At the PBE0-D3(BJ)//ωB97X-D3(BJ) level, the gas-phase ion-pair formation e⁻ + SnF4(SMe2) → SnF4⁻ + Me2S⁺ + e⁻ (remark: not checked against measurements) shows a thermochemical threshold energy at 0 K of 6.97 eV.

At the PBE0-D3(BJ)/SMD//B3LYP-D4 level, the aqueous cleavage of the Si-H bond of Si(OSiH3)2(SiH3)-H (a cluster model of silicon's native oxide) by HF (3 further explicit waters, etchant at 1 mol/L, associative path) (remark: this method missed its lab check) shows a Gibbs energy of the reactant complex relative to the separated reactants (25 °C) of 31.2 kJ/mol, a Gibbs energy of the first transition state relative to the separated reactants (Si-F forms and 2 H transfers, 25 °C) of 52.6 kJ/mol, a Gibbs energy of the intermediate relative to the separated reactants (adduct, 25 °C) of 49.9 kJ/mol, a Gibbs energy of the second transition state relative to the separated reactants (Si-H breaks and H transfer, 25 °C) of 73.1 kJ/mol and a Gibbs energy of the product complex relative to the separated reactants (25 °C) of -55.0 kJ/mol.

According to GGA-PBEsol, the band of the rock of CH2 bonded to C and N (mixed with the rock of CH3 bonded to C; 3 modes per cell) at the reacting site after the step Si-H* + Hf(NEtMe)4 → Si-Hf(NEtMe)3* + HNEtMe on Si(100)-(2×1) with the dangling bond of each dimer atom saturated by H (simulation cell of 1.2 nm²) (remark: the product may have lower forms) has a harmonic wavenumber (intensity-weighted mean) of 760 cm-1.

According to r²SCAN with semicore states, an O atom (bonded to 2 In and 2 Ga at 1.83 to 2.27 Å) in amorphous oxide of In and Ga in the atomic ratio 1:2 (defect-free, melt-quenched sample 1) (remark: such values missed their lab check; a learned potential made the glass) has a quadrupole coupling C_Q of ¹⁷O of -1.62 MHz.

According to HSE06 hybrid DFT, a Mg atom occupying a Ti lattice site in rutile TiO2 (P4_2/mnm, no. 136) (charge -1, spin 1/2, about Cs symmetry, nucleus: Ti with 6 O at 1.91 to 2.02 Å, 4.54 Å from the atom with the most spin, mean of 2 alike) (remark: this charge is never the stable one) has a principal ⁴⁷Ti hyperfine value (smallest in size) of -0.13 MHz, a principal ⁴⁷Ti hyperfine value (middle in size) of -0.14 MHz, a principal ⁴⁷Ti hyperfine value (largest in size) of -0.64 MHz and a core-polarization part of the isotropic ⁴⁷Ti hyperfine coupling of 0.00 MHz.

According to harmonic transition-state theory on r²SCAN+rVV10//rev-vdW-DF2, cyclo[C(CH3)(SiH2)CHCHCHCH](ad) → CH3C5H4(ad) + SiH2(ad) on PtSi(011) (Si-terminated, axes b < a < c) (remark: the same calculation in rev-vdW-DF2 missed its lab check on barriers) has a log10 of the forward rate constant in s⁻¹ (200 °C) of 1.1, a log10 of the forward rate constant in s⁻¹ (300 °C) of 3.4, a log10 of the forward rate constant in s⁻¹ (400 °C) of 5.0 and a log10 of the backward rate constant in s⁻¹ (300 °C, per site at unit coverages) of 4.3.

At the HSE06 hybrid DFT level, a C atom occupying a S lattice site neighboring a Ti atom occupying a Mo lattice site in molybdenite (MoS2) (P6_3/mmc, no. 194) (2H polytype, at the measured lattice, charge -1, Cs symmetry, local vibrational mode: the 3rd highest of 3) (remark: may lie within the host's longitudinal optical band) shows a harmonic wavenumber of 518 cm-1.

At the ωB97M-V/SMD//B3LYP-D4 level, the aqueous cleavage of the Ga-As bond of Ga(OH)2(H2O)-AsH2 (a cluster model of GaAs) by water (6 further explicit waters, in pure water, hydrolysis) (remark: this method missed its lab check; the metal has fewer neighbors than in many solids, so may react far more easily than its film; the metal may hold too few waters; ωB97M-V's barriers on metals are below measured ones) shows a Gibbs energy barrier at 25 °C (largest rise from the reactants or any minimum reached first) of 78.7 kJ/mol and a log10 of the Eyring rate per bond in s⁻¹ (25 °C, in pure water) of -1.0.

According to ωB97X-D3(BJ), gaseous B(NMe2)2⁺ (singlet, cation of: bis(dimethylamido)boron) has a Hirshfeld charge on the B atom of 0.38 e and a Hirshfeld charge on each dimethylamido ligand of 0.31 e.

According to DD-PBE0, H interstitial in 1:2:1 (In:Ga:Zn) amorphous In-Ga-Zn oxide (site mean) (remark: a learned potential made the glass; not checked against measurements; in r2SCAN it would probably ionise first at some sites) has a lowest single-hop barrier (charge -1, H moves among the metals) of 0.89 eV.

At the LAK on r²SCAN geometries level, an In atom (bonded to 5 O and 1 H; to 5 O without the defect; 1.88 Å from the defect) at interstitial H (charge -1; as H on metal; nearest metals Zn at 1.6 Å, In at 1.9 Å, Zn at 2.9 Å, In at 3.1 Å and Ga at 3.2 Å) in amorphous InGaZnO4 quenched at 270 K/ps (remark: such values missed their lab check, which had only other elements; a learned potential made the glass; usually not the lowest form at this charge) shows a quadrupole coupling C_Q of ¹¹⁵In of -213 MHz.

At the ωB97X-D3(BJ) level, gaseous Ru(Me-amd)(CO)2 (name: dicarbonyl(N,N'-dimethylacetamidinato)ruthenium) shows a zero-point energy of 4.050 eV.